Calculated properties

Br2 I4 Tl2 V1 (C2/m) by r2SCAN+U+rVV10 shifted to the HSE06 gap -> calculated onset above band gap 0.09 eV, onset of direct absorption at 10 per μm 1.32 eV, efficiency of an ideal solar cell 0.5 μm thick by direct absorption 29.8 %